Crystal & Space group & System & Method & Remark & Result & measured \\
\hline
GaAlSb₂ & P3m1, #156 & - & r2SCAN & doubtful: it includes the strain energy of another functional's geometry & enthalpy of formation -0.25 eV atom⁻¹ & - \\
γ-tellurium dioxide & P2₁2₁2₁, #19 & ε_biax = -1.5% in the (001) plane & HSE06@PBE & - & calculated VBM–CBM gap 4.09 eV & unstrained TeO2 (amorphous): optical gap = 3.37 eV \\
Mn₂Fe₂Ni & Fmm2, #42 & - & MEAM (force field) & - & volume 11.9 Å3/atom & - \\
In₂Ga₂Sb₃P & R3m, #160 & ε_biax = +2% in the (0001) plane & PBE+D3 & - & calculated VBM–CBM gap 0.00 eV & - \\